Computed values

crystal; space group; case; functional; result; observed
BiSbTe3; -; sheet, +3% biaxial strain in its plane; PBE+D3(BJ); electron band mass 0.09 mₑ; -
Al₂SnSiO₆; P6̄m2; at 3 GPa; DFT (r2SCAN); calculated VBM–CBM gap 0.00 eV; -
rock salt potassium bromide; -; at 2 GPa; PBE+D3; calculated lowest direct bandgap 4.571 eV; KBr (Fm-3m) at ambient pressure: band gap = 7.4 eV
Ta₃Nb₃Ga₂ intermetallic; Pmm2; -2% uniaxial strain along [100]; DFT-PBEsol; "maximum first-shell Nb–neighbour separation r_max 3.181 angstrom; mean transverse strain ε_trans 0.599 %"; -
barium bismuth tantalum oxide (Ba₂BiTaO₆); Fm3̄m; -; TPSS; formation energy -2.59 eV per atom; -
Ni₂AuSn intermetallic; Pm3̄m; -; DFT (LDA); DOS within ~0.4 eV of EF 0.577 states/eV per atom; -
barium strontium niobium oxide (Ba₃SrNb₂O₉); P6₃/mmc; -1.5% uniaxial strain along [1-100]; DFT-PBEsol; mean transverse strain ε_trans 0.479 %; -
wurtzite SiGe; P6₃mc; +2% uniaxial strain along [1-100], other dimensions held; PET-MAD-S 1.6 (machine-learned potential); lowest optical-branch frequency at the BZ center (negative for an imaginary mode) 81.61 cm-1; -